[r2SCAN+U] K4Fe3F12 (C2/m): width of the fully spin-polarized energy window below the VBM = 2.07 eV, opposite-spin conduction band edge above the CBM = 1.97 eV